Simulation summary

| Formula | Space group | Method | V/N [Å3/atom] |
|---|---|---|---|
| cubic Ir7Ta | Fm-3m | OFR2 | 14.4 |